DFT results

With r2SCAN ΔSCF on r2SCAN+rVV10 geometries, we obtain for a surface As atom (bonded to 3 Ga, and to Ga of the adsorbate; 0.2 Å below the adsorbate-free surface's top heavy atom) beside intact adsorbed GaEt3 on clean GaAs(110) (coverage 0.74 per nm²) (remark: its lab check passed, but had no case like this; its calibration, in a metal, may not carry over; at best metastable, as a reacted form is lower) a core-level As 3d5/2 binding energy (from the vacuum level of the adsorbate-free surface, calibrated to one measured line) of 45.71 eV.